Simulation summary

Calculations on Nb2WO8 (space group P2_1/m, monoclinic) with r2SCAN+rVV10 yield a self-trapping energy EST for electrons of 0.06 eV and an electron polaron level depth (E_CBM − ε_pol) of 0.68 eV.
Calculations on Bi3Pd3O11 (space group Pn-3) with DFT-r2SCAN yield a rigidity modulus of 66 GPa and an E-modulus of 173 GPa.